First-principles data

Compound  Symmetry  Method  Result
NaBiZn2F8  Cmmm  r²SCAN shifted to the HSE06 gap + SOC  refractive index n<sub>a</sub> at 589 nm 1.62; refractive index n<sub>b</sub> at 589 nm 1.61; refractive index at 589 nm for light polarized along c 1.64
orthorhombic AlAu<sub>2</sub>Mg<sub>8</sub>  Imm2, #44  DFT-r2SCAN  C11 113 GPa; C12 51.8 GPa; C13 14.1 GPa; C22 68.7 GPa; C23 60.9 GPa; C33 98.7 GPa
orthorhombic Ga<sub>2</sub>MnO<sub>8</sub>Po  Cmmm, #65  DFT-r2SCAN  E(VB) − E(VB−1) in the spin channel of the valence-band maximum 0.26 eV
tetragonal Bi<sub>3</sub>Pd<sub>12</sub>Si  P4/mmm, #123  DFT-r2SCAN  spectral extent of optical hyperbolicity 0.00 eV; average interband dielectric loss factor ε″ over the 800–2500 nm band 31
orthorhombic CCo<sub>2</sub>SiY  Cmcm, #63  DFT-r2SCAN  Co–C nearest-neighbor distance 1.74 Å; Co–Si nearest-neighbor distance 2.34 Å; Y–C nearest-neighbor distance 2.55 Å
cubic Ba<sub>8</sub>O<sub>18</sub>Pt<sub>4</sub>Y<sub>3</sub>  Pm-3m, #221  DFT-HSE06  calculated band-gap energy 0.00 eV
tetragonal La<sub>2</sub>P<sub>3</sub>Y  I4/mmm, #139  r²SCAN+rVV10  real relative permittivity (n² − k²) at 633 nm 8.4; imaginary relative permittivity (2nk) at 633 nm 8.5
orthorhombic Co<sub>2</sub>RuZr<sub>3</sub>  Cmmm, #65  DFT-r2SCAN  DOS at the Fermi level 0.51 per eV per atom
orthorhombic Mo<sub>5</sub>SbV<sub>6</sub>  Immm, #71  DFT-r2SCAN  calculated band-gap energy 0.00 eV
tetragonal AsCo<sub>4</sub>Mn<sub>3</sub>  I4/mmm, #139  DFT-r2SCAN  atomic volume 11.6 Å³ per atom
monoclinic PtRhSr<sub>4</sub>  C2/c, #15  DFT-r2SCAN  bulk modulus K 31 GPa
monoclinic Ag<sub>3</sub>AlSr<sub>3</sub>  C2/m, #12  DFT-r2SCAN  C44 13.3 GPa; C55 17.2 GPa; C66 16.2 GPa; C15 -3.5 GPa; C25 2.9 GPa; C35 -1.2 GPa
tetragonal Ag<sub>2</sub>AlS<sub>4</sub>Sn  I-4, #82  DFT-r2SCAN  Drude plasma energy ħΩ_p 0.76 eV; RMS Fermi velocity 1.94 ×10⁵ m/s; λ × ρ<sub>0</sub> 202 ×10⁻¹⁶ Ω m²; smallest principal plasma frequency 0.70 eV; maximum plasma frequency 0.78 eV; ρλ along the most favorable axis 190 ×10⁻¹⁶ Ω m²
rhombohedral Au<sub>2</sub>BiSn  R-3m, #166  DFT-r2SCAN  DOS at the Fermi level 0.43 per eV per atom
cubic Cu<sub>3</sub>O<sub>12</sub>SrZr<sub>4</sub>  Im-3, #204  r²SCAN+U  max. NQR freq. (O) 0.808 MHz
Ag3TiF9  Cc  r²SCAN shifted to the HSE06 gap  calculated E<sub>onset</sub> − E<sub>g</sub> 0.02 eV; photon energy at which the direct absorption coefficient reaches 10 μm⁻¹ 1.12 eV; ideal solar conversion efficiency of a 0.5 micron thick PV cell without phonon-assisted absorption 31.7 %